Calculated properties

Q: What does r2SCAN+rVV10 give for a Br atom (bonded to Ti) of intact adsorbed TiBr4 on clean Ir(111) (at a coverage of 0.98/nm²)?
A: The bonded Br–Ti distance is 2.38 Å and the height h above the top non-H atom of the adsorbate-free slab is 3.7 Å.